r²SCAN-L predicts that Ga2AlAs3 in F222 (remark: doubtful: it includes the strain energy of another functional's geometry) has a formation energy per atom of 0.01 eV/atom.

HSE06 hybrid DFT gives tetragonal Ni$_{5}$PdAl$_{2}$ in #139 (remark: doubtful) a cell volume per atom of 11.8 Å3/atom.

vdW-DF-cx gives L12 Pt3Sn in Pm-3m (+2% uniaxial strain along [111]) a calculated band gap E$_{g}$ of 0.00 eV.

r2SCAN meta-GGA gives Hf5ZrSn2Ge in Amm2 (+2.4% uniaxial strain along [010]) a maximum first-shell Zr–neighbour separation r$_{max}$ of 3.297 angstrom and a mean strain normal to the load axis of -0.720 %.

r2SCAN meta-GGA predicts that tetragonal MoCuAl$_{2}$ in #123 has a lattice parameter along the a axis of 3.983 angstrom, a c-axis lattice parameter of 3.506 angstrom, a volumetric mass density of 6.373 g/cm3, a mean nearest-neighbour distance of 2.653 angstrom, a shortest Mo–X distance (X in the first shell) of 2.653 angstrom and a maximum first-shell Mo–neighbour separation r$_{max}$ of 2.817 angstrom.

SevenNet-l3i5 (machine-learned potential) gives orthorhombic Ba$_{3}$Mn$_{2}$O$_{7}$ in #44 (remark: doubtful) a K$_{0}$ of 83 GPa.

HSE06 hybrid DFT predicts that GaB2N2As in Fmm2 has a calculated min. direct gap of 1.878 eV and a m$_{h}$* (harmonic average over directions) of 0.970 m_e.

r2SCAN meta-GGA gives rhombohedral KBe$_{2}$BO$_{3}$F$_{2}$ in #155 (R32 phase prior to relaxation) a formation energy per atom of -3.07 eV/atom.

DFT-LDA predicts that MoRuIrO6 in P3m1 has a DOS near E$_{F}$ (about ±0.4 eV) of 0.402 states/eV per atom, a spin polarization P close to the Fermi level of -17.15 % and a highest spin moment of any atom of 1.467 μ_B.

OFR2 gives TiPt3Al5 in Imm2 a DOS near E$_{F}$ (about ±0.2 eV) of 0.579 states/eV per atom.

rVV10 predicts that ScAl3S4F4 in P3m1 (on the lattice of Al3GaS4F4) has a c$_{13}$ of 29.57 GPa, a c$_{33}$ of 36.75 GPa, a c$_{44}$ of 9.31 GPa and a Poisson's ratio from the Hill-averaged bulk and shear moduli of 0.348.

v2-sregTM gives tetragonal Ba$_{2}$Ag$_{4}$CuGe$_{3}$ in #115 a DOS near E$_{F}$ (about ±0.2 eV) of 0.432 states/eV per atom.